CuAu-type In0.5Ga0.5As, Au_Ga center, In and Ga in alternate (001) planes (the real alloy is mostly random), charge 0 by r²SCAN -> As Bader charge (mean of 4 atoms, 2.5 Å from defect centre) -0.47 e, In Bader charge (mean of 8 atoms, 4.1 Å from defect centre) 0.70 e, Ga Bader charge (mean of 4 atoms, 4.3 Å from defect centre) 0.67 e, Bader effective charge of an individual As atom at a distance of 4.9 Å from the defect center -0.69 e
CH2CHCCH adsorbate on the Si/Ti-terminated Ti5Si3(0001) facet by RPBE//rev-vdW-DF2 (remark: the same calculation in rev-vdW-DF2 missed its lab check on binding energies; the program warned about an electronic state) -> ΔG_ads (harmonic approximation, 200 °C, 10 Pa) -1.95 eV, ΔG_ads (harmonic approximation, 300 °C, 10 Pa) -1.65 eV, ΔG_ads (harmonic approximation, 400 °C, 10 Pa) -1.35 eV